Calculated properties

When the reaction O-H* + O-Sn(iPr)(NMe2)2* → (O)2Sn(iPr)(NMe2)* + HNMe2 (later ligand exchange; following O-H* + Sn(iPr)(NMe2)3 → O-Sn(iPr)(NMe2)2* + HNMe2; the grafted Sn is bonded to one O of the surface) on amorphous SiO2 with 4.1 OH per nm² (1.45 nm² cell) is calculated with RPBE//r²SCAN+rVV10 (remark: r2SCAN+rVV10 missed its lab check on barriers; may be largely strain; one patch of a glass that a learned potential made), the reaction barrier is 0.42 eV, the back-reaction barrier from the surface-bound products is 0.18 eV and the overall kinetic barrier (largest E_later − E_earlier over all pairs of states, counting desorption) is 0.42 eV.